{"compound": "Co impurity at the hcp Ru (11-23)[1-100] symmetric tilt GB", "system": "on Ru sites, solute coverage 1.21 atoms/nm²", "method": "LDA + Landauer transport", "remark": "the same calculation in r2SCAN missed its lab check on pure metals' clean boundaries; what a magnetic solute adds depends strongly on the functional; the functionals differ on the solute's moment; may not be converged; its magnetic state is unsure", "RA_↑ [fΩ m²]": 1.25, "spin-down areal resistance [fΩ m²]": 1.25}
{"compound": "Mn substituting for Sc at the Σ11 (113)[1-10] symmetric tilt grain boundary in L12 Al3Sc", "system": "0.9 solute atoms per nm²", "method": "r²SCAN + Landauer transport", "remark": "this method missed its lab check on pure metals' clean boundaries; what a magnetic solute adds depends strongly on the functional; may not be converged", "RA_↑ [fΩ m²]": 3.37, "spin-down areal resistance [fΩ m²]": 3.39}
{"compound": "Mn at the Σ7 (321) symmetric tilt boundary with a [-111] tilt axis in fcc copper", "system": "on Cu sites, solute coverage 4.18 atoms/nm²", "method": "LDA + Landauer transport", "remark": "the same calculation in r2SCAN missed its lab check on pure metals' clean boundaries; the solute changed the boundary's structure; the functionals differ widely on the added resistance; what a magnetic solute adds depends strongly on the functional; may not be converged", "RA_↑ [fΩ m²]": 0.383, "spin-down areal resistance [fΩ m²]": 0.731}
{"compound": "Co on the Ni site at the Σ3 (111)[1-10] symmetric tilt grain boundary of CsCl-type NiAl", "system": "7.04 at/nm² of solute", "method": "LDA + Landauer transport", "remark": "the same calculation in r2SCAN missed its lab check on pure metals' clean boundaries; what a magnetic solute adds depends strongly on the functional; the functionals differ on the solute's moment; may not be converged; its magnetic state is unsure", "RA_↑ [fΩ m²]": 1.82, "spin-down areal resistance [fΩ m²]": 1.82}